{"formula": "N at the Σ11 (332)[1-10] symmetric tilt grain boundary in bcc Mo", "case": "one solute atom per 0.93 nm²", "xc": "RPBE", "remark": "only its sign in r2SCAN was checked against measurements", "change in Griffith work of interfacial separation per solute atom (Rice-Wang, negative if embrittling), solute at the energetically preferred site on either fracture surface [eV]": -0.30}
{"formula": "Zn at the [12̄10](202̄1) STGB in hcp Ru (tilt axis [12̄10], boundary plane (202̄1))", "case": "one impurity atom per 0.72 nm²", "xc": "PBEsol", "remark": "only its sign in r2SCAN was checked against measurements", "change in Griffith work of interfacial separation per solute atom (Rice-Wang, negative if embrittling), solute at the energetically preferred site on either fracture surface [eV]": -0.91}